Compound & Space group & Case & Theory & Result \\
\hline
orthorhombic gallium aluminum arsenide Ga₂AlAs₃ & Imm2, No. 44 & +4.5% isotropic strain within the (001) plane & PET-OMat-S (machine-learned potential) & minimum optical phonon frequency ω_min at the Γ point (imaginary modes negative) 78.92 cm-1 \\
rhombohedral tantalum niobium carbide Ta₆NbC₇ & R3̄m, No. 166 & pressurized to 6 GPa & r2SCAN & ΔV/V0 -1.720 % \\